DFT results

r2SCAN meta-GGA gives the β′-MoO3 (001) surface (terminated by a half-occupied layer of O, with Mo2O3, O, O, Mo2O3 and 4 O beneath) a height of occupied surface states above the valence-band maximum (VBM) of 0.17 eV, an onset of empty surface states below the bulk CB edge of 0.25 eV and a mean in-plane tensile surface stress of 0.7 N/m. r²SCAN with HSE06 band edges gives a scandium-on-niobium antisite defect (ScNb) in monoclinic wolframite NbScO4 (remark: further charges may be stable) a zero-phonon line (ZPL) for electron capture at q = -1 of 3.72 eV, a reorganization energy for electron capture by the q = -1 defect of 1.12 eV, an average phonon energy for electron capture in charge state -1 of 57 meV, a S (Huang–Rhys, lower bound) for e⁻ capture at q = -1 of 19.7, a classical barrier height Eb for radiationless electron capture at defect charge -1 of 1.50 eV and an Eem (radiative e⁻ capture, initial charge -1) of 2.60 eV. r²SCAN with HSE06 band edges predicts that a substitutional vanadium impurity at the cadmium site in Cd2SO6H2 [C2/c, No. 15] has an E(2+/1+) - E_VBM of 1.24 eV, an E_CBM - E(2+/1+) of 3.33 eV, an E(1+/0) - E_VBM of 3.43 eV and an E_CBM - E(1+/0) of 1.15 eV. r2SCAN meta-GGA gives the (100) surface of Ca4SiN4 [P21/c] (ending in Ca over N, from the bulk band edges) an electron affinity of 0.91 eV. r²SCAN+rVV10 with HSE06 band edges gives Ni on Cd's site in zinc-blende CdTe [F-43m] (remark: further charges may be stable) an E(0/1−) - E_VBM of 1.16 eV and an E_CBM - E(0/1−) of 0.41 eV. Experiment gives CdTe (F-43m) a defect level below the conduction band of 0.92 eV (for Ni, deep acceptor, Cd site). r2SCAN meta-GGA gives the (110) surface of rock-salt YP [Fm-3m] (ending in half a plane of YP over YP) a Δz of surface Y (positive away from the slab center) of -0.24 Å and a Δz of surface P (positive away from the slab center) of -0.05 Å. r2SCAN meta-GGA predicts that the (110) surface of Sc5Al [Cmmm] (ending in Sc over Sc and Sc) has a work function Φ of 3.30 eV. HSE06 hybrid DFT gives a random alloy of Sc0.5Gd1.5O3 [Ia-3] a calculated bandgap of 5.30 eV.